Simulation summary

An O atom (bonded to 2 In and 1 Ga at 1.95 to 2.16 Å) in underdense amorphous InGaZnO₄ of density 5.24 g/cm³ (defect-free, quenched sample 7) was studied in HSE06 on r2SCAN geometries (remark: such values missed their lab check; a learned potential made the glass), where its ¹⁷O quadrupole coupling constant (C_Q) equals 5.23 MHz.